Formula & Space group & System & Theory & Remark & Result \\
\hline
β-Si3N4(0001) with 6.0 NH2 and 6.0 NH per nm² & - & band of the wag of NH2 bonded to Mo (one mode per cell) at the reacting site after the step N-MoCl4* + NH3 → N-MoCl3(NH2)* + HCl (earlier: MoCl5 binds at N-H and loses Cl as HCl; one surface proton had also moved), 1.5 nm² cell & r²SCAN+rVV10 & such values missed their lab check in r2SCAN+rVV10; the product may have lower forms; less sure, as it couples to atoms that were held & harmonic frequency 507 cm⁻¹; harmonic frequency with H replaced by D 398 cm⁻¹ \\
diamond-cubic Ge & - & defect pair of O in an interstitial position and substitutional N, at the measured lattice, charge +1, Cs symmetry, local vibrational mode: the 3rd highest of 5, shared by the defect's O and N & r2SCAN meta-GGA & - & kinetic energy distribution (KED) fraction for the N atom in the defect 0.34; kinetic energy distribution (KED) fraction for the O atom in the defect 0.32; squared amplitude of the normalized mass-weighted eigenvector on a Ge atom 1.75 Å from the defect O 0.18; squared amplitude of the normalized mass-weighted eigenvector on a Ge atom 1.81 Å from the defect O 0.13; angle of the mode eigenvector to a ⟨111⟩ axis at the defect's nitrogen atom 27 ° \\
amorphous InGaZnO_x (In/Ga/Zn molar ratio 1/1/2) & - & Zn atom (bonded to 4 O; 1.93 Å from the defect) at an O vacancy (charge 0; the missing O was bonded to 1 In and 2 Zn; nearest metals Zn at 1.9 Å, Zn at 2.0 Å, Ga at 2.7 Å, In at 2.7 Å and Zn at 3.5 Å) & LAK on r²SCAN geometries & such values missed their lab check; a learned potential made the glass & C_Q(⁶⁷Zn) 24.9 MHz \\
diamond cubic Si & No. 227 & defect pair of O in an interstitial position and substitutional In, total spin moment of 0 μB in the +1 charge state and 1 μB in the 0 charge state & DD-r²SCAN & such values missed their lab check & FWHM at 0 K of the luminescence from electron capture by a centre of charge +1 0.15 eV \\
a-InZnO (In:Zn = 1:2) & - & O atom (neighbours Zn at 1.89 Å (which has 4 O), Zn at 1.90 Å (4 O), In at 2.19 Å (5 O); 3.12 Å from the defect) at an O vacancy (charge 0; the missing O was bonded to 2 In and 2 Zn; nearest metals Zn at 1.5 Å, Zn at 1.6 Å, In at 2.3 Å, In at 2.6 Å and Zn at 2.9 Å), convolved with a 1 eV broadening function, energies calibrated on the observed peak of ZnO & LAK with a full core hole on r²SCAN geometries & such values missed their lab check; a learned potential made the glass & O K-edge onset energy (σ = 0.25 Mb) 531.14 eV; intensity-weighted mean energy of the O K-edge absorption (528–548 eV) 538.32 eV; X-ray absorption peak energy E$_{p}$ (O K edge, 1st of 3 peaks) 532.8 eV; O K-edge absorption peak energy (2nd of 3 peaks) 537.8 eV; O K-edge absorption peak energy (3rd of 3 peaks) 543.2 eV \\
Ni$_{2}$Al$_{3}$ & No. 164 & substitutional Li on the Ni site, element-rich limits at μ$_{i}$ = μ$_{i}$(pure element) or where a vacancy formation energy reaches zero, other compounds neglected & r2SCAN meta-GGA & not checked against measurements & dissolution energy of Li from bulk Li (Ni-rich) 1.67 eV; dissolution energy of Li from bulk Li (Al-rich) 0.08 eV \\
a-InZnO (In:Zn = 1:5) & - & In atom (bonded to 5 O at 2.13 to 2.18 Å), defect-free quenched configuration #4 & LAK on r²SCAN geometries & such values missed their lab check, which had only other elements; a learned potential made the glass & quadrupole coupling constant C_Q of ¹¹⁵In 156 MHz \\
alpha-quartz SiO2 & P3221 & C on O's site next to interstitial K, in its lowest form at each charge & DD-r²SCAN & the supercell may bias an open shell's anisotropy; depends on the cell's size; not checked against measurements & lowest principal value of the elastic dipole tensor for q = +1, E$_{F}$ = E$_{VBM}$ (positive = expansive) 4.6 eV; intermediate principal component of the defect elastic dipole in charge state +1, Fermi energy at the valence-band maximum, positive for a defect that expands the host 8.7 eV; highest elastic dipole principal value for the defect with charge +1, Fermi level at the top of the valence band (expansion positive) 14.7 eV \\